r2SCAN+U+rVV10 run on trippkeite (copper(II) metaarsenite), (210) surface plane finished: surface formation energy = 0.37 J m⁻²
DFT-HSE06 run on Be₃WN₄ (space group I4̄2m, No. 121) finished: calculated band gap = 4.44 eV
DFT-r2SCAN run on Sc₃RuC₄ (001) (space group Immm, No. 71) finished: surface formation energy = 1.90 J m⁻²
DFT-r2SCAN run on Fe₃Al₄N₅ (space group C222, No. 21) finished: heat of formation = -0.94 eV/atom
DFT-r2SCAN run on SnSiS4 (space group I-4), (100) surface finished: surface formation energy = 0.47 J m⁻²
r2SCAN, for its lowest face run on HgCdZn₂Ti₉N₈ (space group P3m1, No. 156) finished: specific surface energy = 0.41 J m⁻², work function = 4.42 eV
DD-r2SCANH with spin-orbit coupling run on Mg3CdO4 (space group Cmmm) finished: offset of the lowest direct gap above the band gap computed with DD-r²SCANH = 0.25 eV
DFT-r2SCAN run on MgPtSi (210) (space group Pnma, No. 62) finished: surface formation energy = 1.20 J m⁻²